Within r2SCAN+rVV10, a shorted capacitor of polar (Pca21) Hf0.5Zr0.5O2 (001) between HfN(001) electrodes (8 cation planes thick, ordered alloy, rock-salt HfN strained to fit the film, abrupt single-domain model, polarization counted from cubic fluorite) (remark: not checked against measurements) is found to have a lower principal misfit strain in the electrode fitted to the film (+ tensile, − compressive) of -0.2 % and a higher principal misfit strain in the electrode fitted to the film (+ tensile, − compressive) of 4.0 %. a shorted PbZr0.5Ti0.5O3-based FeCAP (P4mm phase, (001) orientation) with Pd(001) electrodes (16 cation planes thick, ending in (Zr,Ti)O2 below and PbO above, ordered alloy, fcc Pd strained to fit the film, single domain) was studied in r2SCAN+rVV10 (remark: not checked against measurements), where its lower principal misfit strain in the electrode fitted to the film (+ tensile, − compressive) equals 2.3 % and its higher principal misfit strain in the electrode fitted to the film (+ tensile, − compressive) equals 2.3 %.